Simulation summary

TPSS run on Ir2MoO8W (P-1) (remark: doubtful: it includes the strain energy of another functional's geometry) finished: enthalpy of formation = -1.29 eV atom⁻¹
DFT (LDA) run on hexagonal Cl3CsMg (P6_3/mmc) (remark: doubtful: it includes the strain energy of another functional's geometry) finished: enthalpy of formation = -2.16 eV atom⁻¹
SevenNet-0 (machine-learned potential) run on AgNaO8Re2 (I-4) finished: enthalpy of formation = -1.57 eV atom⁻¹
DFT-PBE run on AlAs3BIn (P3m1) finished: enthalpy of formation = 0.02 eV atom⁻¹
revPBE run on ordered Si2.5Ge0.5N4 (R-3m) (remark: doubtful: it includes the strain energy of another functional's geometry) finished: enthalpy of formation = -0.57 eV atom⁻¹
PBE+D3(BJ) run on CuGaSTe (Pm), two-dimensional crystal, 1 layer finished: enthalpy of formation = -0.06 eV atom⁻¹
optB88-vdW run on BrCl5Cs2Ti (I4mm) finished: enthalpy of formation = -2.16 eV atom⁻¹
DFT-PBEsol run on Cd3PbS2Se2 (I4/mmm) finished: enthalpy of formation = -0.49 eV atom⁻¹
PET-OMAD-S (machine-learned potential) run on ordered Si0.625Ge0.375 (P1) finished: enthalpy of formation = 0.12 eV atom⁻¹
DFT (r2SCAN) run on alpha-AlLiO2 (R-3m) (remark: doubtful: it includes the strain energy of another functional's geometry) finished: enthalpy of formation = -2.93 eV atom⁻¹ [measured: AlLiO2 (γ, P41212): formation enthalpy -3.0799 eV/atom (298.15 K, solution calorimetry)]
PET-MAD-S 1.6+D3(BJ) (machine-learned potential) run on Mo2S6W (Cm), two-dimensional crystal, 1 layer finished: enthalpy of formation = -0.96 eV atom⁻¹
vdW-DF-cx run on IrO2 (P4_2/mnm) (remark: doubtful: it includes the strain energy of another functional's geometry) finished: enthalpy of formation = -0.90 eV atom⁻¹ [measured: formation enthalpy -242 kJ/mol, or -0.837 eV/atom]
PET-OMAD-S (machine-learned potential) run on GePb2 (I-4m2) finished: enthalpy of formation = 0.28 eV atom⁻¹
DFT (LDA) run on AgAu2HfZr5 (Fmm2) (remark: doubtful: it includes the strain energy of another functional's geometry) finished: enthalpy of formation = -0.32 eV atom⁻¹
DFT-PBEsol run on WC-type CTa finished: enthalpy of formation = -0.25 eV atom⁻¹ [measured: CTa (Fm-3m): formation enthalpy -35 kcal/mol (298 K)]
DFT (r2SCAN) run on Ag4Co2Cu8NiRh (P4mm) (remark: doubtful: it includes the strain energy of another functional's geometry) finished: enthalpy of formation = 0.20 eV atom⁻¹
MACE-MPA-0 (machine-learned potential) run on Ta2Se5 (C2/m) (remark: doubtful: it includes the strain energy of another functional's geometry) finished: enthalpy of formation = -0.60 eV atom⁻¹
DFT-PBE run on MoSeTe (P6_3mc) (remark: doubtful: it includes the strain energy of another functional's geometry) finished: enthalpy of formation = -0.46 eV atom⁻¹
DFT-PBEsol run on SiZr2 (I4/mcm) finished: enthalpy of formation = -0.85 eV atom⁻¹ [measured: formation enthalpy -0.723 eV/atom (CuAl2 type, 298 K)]
SCAN run on CaH6OsSr (F-43m) (remark: doubtful: it includes the strain energy of another functional's geometry) finished: enthalpy of formation = -0.69 eV atom⁻¹
DFT-PBEsol run on CrN2Ti (P4/mmm) finished: enthalpy of formation = -1.26 eV atom⁻¹
DFT-PBE run on thortveitite-type O7Sc2Si2 (remark: doubtful: it includes the strain energy of another functional's geometry) finished: enthalpy of formation = -3.11 eV atom⁻¹
DFT-PBEsol run on MgZn2CdO4 (Pm) finished: enthalpy of formation = -1.66 eV atom⁻¹
DFT-PBE run on ZnSnBi2 (R3m) finished: enthalpy of formation = 0.07 eV atom⁻¹
SevenNet-0+D3(BJ) (machine-learned potential) run on BO2N (Pmm2), sheet, 1 layer finished: enthalpy of formation = -0.75 eV atom⁻¹
rSCAN run on NbRu5TaTi3 (Pm) (remark: doubtful: it includes the strain energy of another functional's geometry) finished: enthalpy of formation = -0.61 eV atom⁻¹
PET-MAD-S 1.6 (machine-learned potential) run on GeSc4SnTe8 (C222) finished: enthalpy of formation = -0.98 eV atom⁻¹
PET-OMat-S (machine-learned potential) run on Fe3C (R-3c) finished: enthalpy of formation = 0.03 eV atom⁻¹ [measured: Fe3C (Pnma): formation enthalpy 25.1 kJ/mol, or 0.065 eV/atom (298 K)]
DFT-PBEsol run on S2V (P6_3/mmc) (remark: doubtful: it includes the strain energy of another functional's geometry) finished: enthalpy of formation = -0.97 eV atom⁻¹
SCAN run on NbSe2 (P6_3/mmc), two-dimensional crystal, 1 layer (remark: doubtful: it includes the strain energy of another functional's geometry) finished: enthalpy of formation = -0.91 eV atom⁻¹
PBE+D2 run on Br3ClH8Li4O4 (Pm) (remark: doubtful: it includes the strain energy of another functional's geometry) finished: enthalpy of formation = -1.43 eV atom⁻¹
DFT-PBEsol run on HfZr (P-6m2) finished: enthalpy of formation = 0.00 eV atom⁻¹